DFT results

DFT-r2SCAN run on cubic perovskite KTaO3, -1% (001) biaxial strain finished: strain energy = 4.531 meV per atom, mean in-plane stress σ_∥ (positive = tensile) = -5.471 GPa
DFT-r2SCAN run on Hf5NbC6 (space group C2/m, no. 12) finished: average DOS within approximately ±0.4 eV of the Fermi level = 0.164 states/eV per atom